## clean MgO(100) slab, O atom (bonded to Mo, and to Mg of the surface; O-Mo 1.72 Å, O-surface Mg 2.13 Å) of intact adsorbed MoO2Cl2, at a coverage of 0.71/nm²
r2SCAN on r2SCAN+rVV10 geometries results
remark: a bond of the surface opens; less sure, as electrons probably drifted into a level that the hole pulls down
Bader charge of O with the core hole (hole charge included): -0.63 e
extra electrons in the adsorbate's Bader volumes with the core hole relative to the ground state (overestimate of charge transfer): 0.32

## hydroxylated monoclinic HfO₂(001) surface (7.6 bridging OH/nm²), O atom (in ClMoO2; bonded to Mo, and to Hf of the surface) of the adsorbed product of the step O-H* + MoO2Cl2 → O-MoO2Cl* + HCl, at a coverage of 0.95/nm²
r2SCAN on r2SCAN+rVV10 geometries results
remark: the product may have lower forms
ground-state q_Bader(O): -0.94 e
Bader charge of O with the core hole (hole charge included): -0.63 e
extra electrons in the adsorbate's Bader volumes with the core hole relative to the ground state (overestimate of charge transfer): 0.36

## alpha-quartz SiO2 (P3221), C on O's site next to C on O's site, charge 0
r²SCAN results
avg. Bader charge (2 O sites, 3.1 Å from defect center): -1.62 e
net Bader charge of one oxygen atom located 3.3 Å from the centre of the defect: -1.62 e
avg. Bader charge (2 O sites, 3.7 Å from defect center): -1.62 e
net Bader charge of one oxygen atom located 4.0 Å from the centre of the defect: -1.62 e
net Bader charge of one oxygen atom located 4.3 Å from the centre of the defect: -1.61 e
net Bader charge of one silicon atom located 4.7 Å from the centre of the defect: 3.23 e

## clean TiN(100) slab, O atom (in C2F3O2; bonded to C, and to Ti of the surface; one of 2 alike) of reacted CF3COOH (split into C2F3O2 (on Ti) and H (on N)), at a coverage of 0.86/nm²
r2SCAN on r2SCAN+rVV10 geometries results
remark: other products may be lower
ground-state q_Bader(O): -1.24 e
Bader charge of O with the core hole (hole charge included): -0.77 e
extra electrons in the adsorbate's Bader volumes with the core hole relative to the ground state (overestimate of charge transfer): 0.73

## baddeleyite (zirconium dioxide), germanium–vacancy complex (Ge_Zr–Vac_O), defect charge +2, O site with CN = 3, host d(O–Zr) = 2.05–2.16 Å
r²SCAN results
net Bader charge of one oxygen atom located 1.5 Å from the centre of the defect: -1.35 e
net Bader charge of one oxygen atom located 1.7 Å from the centre of the defect: -1.32 e
net Bader charge of one oxygen atom located 2.0 Å from the centre of the defect: -1.31 e
net Bader charge of one oxygen atom located 2.7 Å from the centre of the defect: -1.30 e
net Bader charge of one zirconium atom located 2.7 Å from the centre of the defect: 2.63 e
net Bader charge of one zirconium atom located 2.8 Å from the centre of the defect: 2.65 e

## orthorhombic Hf₀.₅Zr₀.₅O₂ slab between the (111) surfaces of two TiN electrodes, O atom (bonded to 2 Zr at 2.14 to 2.37 Å and 2 Hf at 2.14 to 2.15 Å; 3.3 Å from the defect's centre; 3.9 Å into the orthorhombic Hf0.5Zr0.5O2 from the electrode's outer plane that the polarization points away from) at N on O's site (1.4 Å outside the electrode's outer plane that the polarization points away from) in a stack
r²SCAN results
remark: one small model of the interface; the stack's own moments are left out
q_Bader(O) in the ground state: -1.37 e
increase in electron population on the core-hole atom from states within about 1 eV of the Fermi energy: 0.00

## hydroxylated wz-ZnO(0001) (5.6 μ-OH nm⁻²), surface O atom (bonded to H and 2 Zn; accepting an H bond from O, donating an H bond to O; 0.2 Å above the adsorbate-free surface's top heavy atom) beside the adsorbed product of the step O-ZnEt* + O3 → O-Zn(CH2CH2-OOOH)* (earlier: ZnEt2 binds at O-H and loses Et as C2H6), at a coverage of 0.92/nm²
r2SCAN on r2SCAN+rVV10 geometries results
remark: the slab has an unscreened polarization field; the product may have lower forms
ground-state q_Bader(O): -1.28 e
Bader charge of O with the core hole (hole charge included): -0.86 e

## α-aluminum oxide (R3̄c), silicon–oxygen complex (Si_Al–Oᵢ), net charge -1 e
r²SCAN results
net Bader charge of one oxygen atom located 4.0 Å from the centre of the defect: -1.65 e
avg. Bader charge (2 O sites, 4.1 Å from defect center): -1.67 e
net Bader charge of one aluminum atom located 4.2 Å from the centre of the defect: 2.51 e
net Bader charge of one oxygen atom located 4.4 Å from the centre of the defect: -1.66 e
net Bader charge of one oxygen atom located 5.2 Å from the centre of the defect: -1.67 e
avg. Bader charge (2 O sites, 6.3 Å from defect center): -1.66 e

## amorphous InGaZnO₄ surface at a coverage of 6.9 OH per nm², surface O atom (bonded to H, In and Zn; donating an H bond to O; 0.5 Å below the surface's top heavy atom)
r2SCAN on r2SCAN+rVV10 geometries results
remark: one small patch, and a learned potential made the glass; the surface is metastable, as it has a lower form
ground-state q_Bader(O): -1.28 e
Bader charge of O with the core hole (hole charge included): -0.80 e

## β-silicon nitride (P6₃/m), oxygen–oxygen complex (O_N–Oᵢ), charge -1, on the N site with 3 Si at 1.73 Å, atom: O with 2 Si at 1.61 to 1.93 Å, part of the defect
r²SCAN results
O Bader charge q (ground state): -1.62 e

## clean NiAl(110) slab, O atom (in C3NiO3; bonded to C; O-C 1.17 Å; one of 2 alike) of reacted Ni(CO)4 (split into C3NiO3 (on Al and Ni) and CO (on Ni)), at a coverage of 1.08/nm²
r2SCAN on r2SCAN+rVV10 geometries results
remark: other products may be lower
ground-state q_Bader(O): -1.14 e
Bader charge of O with the core hole (hole charge included): -0.75 e
extra electrons in the adsorbate's Bader volumes with the core hole relative to the ground state (overestimate of charge transfer): 0.97

## romarchite (tin monoxide), fluorine at the oxygen position (F_O), charge +1, atom: O with 4 Sn at 2.15 to 2.26 Å, 3.9 Å from the defect
r²SCAN results
O Bader charge q (ground state): -1.31 e
shift in the QTAIM atomic charge of O from its value in the defect-free crystal: 0.01 e

## clean (111) surface of platinum, O atom (in ClMoO2; bonded to Mo, and to Pt of the surface) of the adsorbed product of the step MoO2Cl2 → MoO2Cl* + Cl*, at a coverage of 0.94/nm²
r2SCAN on r2SCAN+rVV10 geometries results
remark: the program warned about the relaxation's electronic state; the product may have lower forms
ground-state q_Bader(O): -0.82 e
Bader charge of O with the core hole (hole charge included): -0.61 e
extra electrons in the adsorbate's Bader volumes with the core hole relative to the ground state (overestimate of charge transfer): 0.81

## clean (111) surface of aluminum, O atom (bonded to H, and to 3 Al of the surface) of intact adsorbed OH, at a coverage of 0.91/nm²
r2SCAN on r2SCAN+rVV10 geometries results
ground-state q_Bader(O): -1.68 e
Bader charge of O with the core hole (hole charge included): -1.17 e
extra electrons in the adsorbate's Bader volumes with the core hole relative to the ground state (overestimate of charge transfer): 0.38

## bixbyite indium(III) oxide (Ia3̄), zirconium–vacancy complex (Zr_In–Vac_In), charge -2, on the In site with 6 O at 2.18 Å and the In site with 6 O at 2.13 to 2.23 Å, atom: O with 3 In at 2.04 to 2.13 Å, 2.5 Å from the defect
r²SCAN results
O Bader charge q (ground state): -1.25 e
shift in the QTAIM atomic charge of O from its value in the defect-free crystal: 0.04 e

## monoclinic HZO (HfZrO₄) (Pc), nitrogen at an interstitial site (Nᵢ), -3 charge state, polar o-phase, Hf and Zr ordered on alternate (001) planes, O site with O–Zr = 2.04–2.16 Å (×2) and O–Hf = 2.13 Å (×1)
r²SCAN results
remark: metastable, as the same atoms form a lower defect
net Bader charge of one oxygen atom located 1.2 Å from the centre of the defect: -1.26 e
avg. Bader charge (2 Zr sites, 1.8 Å from defect center): 2.58 e
net Bader charge of one hafnium atom located 2.4 Å from the centre of the defect: 2.59 e
avg. Bader charge (2 O sites, 2.8 Å from defect center): -1.33 e
net Bader charge of one oxygen atom located 2.9 Å from the centre of the defect: -1.31 e
avg. Bader charge (2 O sites, 3.1 Å from defect center): -1.32 e

## m-HfO₂(010) with TiN(001) top and bottom electrodes, added O atom (bonded to 2 Hf at 2.02 to 2.10 Å and 1 Ti at 2.07 Å; 2.1 Å into the monoclinic HfO2(010) from the electrode's outer plane) at interstitial O (2.1 Å into the monoclinic HfO2(010) from the electrode's outer plane) in a stack
r²SCAN results
remark: one small model of the interface; the stack has a lower, rebuilt form; includes a wider rearrangement of the stack; atoms move off their sites
q_Bader(O) in the ground state: -1.33 e
increase in electron population on the core-hole atom from states within about 1 eV of the Fermi energy: -0.01

## orthorhombic titanium disilicide (TiSi₂) (Fddd), O_Si at the (001) stacking fault, fault vector 1/4[110], cell axes ordered b < a < c
r²SCAN results
net atomic charge of O from Bader analysis, site nearest the fault plane: -1.42 e
nearest-neighbor distance of O on the site nearest the fault plane: 1.801 Å
QTAIM charge of O at a site remote from the fault: -1.42 e
shortest interatomic distance to O at a site far from the fault: 1.798 Å
relaxation volume far from the fault: -0.7 Å³